Ti5Ta(10-10) (P-62m) (8.7 Å film) was studied in r2SCAN (remark: doubtful: the cells may differ in a second way, such as a distortion that only some of them made, so their differences needn't come from the stated change), where its work function equals 3.23 eV.
A (100) film of Co3Ga (about 7 Å thick, with Al for the outermost Ga) was studied in HSE06, where its net moment equals 1.18 μB/atom.
Within MACE-MPA-0 (machine-learned potential), Rh3In3Ga (R-3m) is found to have an elastic constant C44 of 37.95 GPa and a Poisson's ratio (Hill average) of 0.336.
Within LDA, substitutional potassium on the hafnium site (K_Hf) in Hf2Ge (I4/mcm) (1 in 16) (remark: doubtful: it includes the strain energy of another functional's geometry) is found to have a substitution energy of 4.94 eV.